First-principles data

compound	case	method	remark	q$_{Bader}$(Ga) [e]	overall QTAIM (Bader) charge of the ligands [e]	Δz(Ga), outward positive [Å]	shortest gallium–surface bond length [Å]	CN of Ga to the surface (remaining bonds, excluding ligands)
Ga$_2$O$_3$(010) (β phase, bare surface)	top Ga atom (originally bonded to 3 O) carrying 3 Cl and 1 THF (the surface has 3 H on its O atoms), 1.37 nm² cell	r²SCAN+rVV10	a state may be metastable; the surface is metastable, as it has a lower form	1.90	-1.79	1.89	1.82	2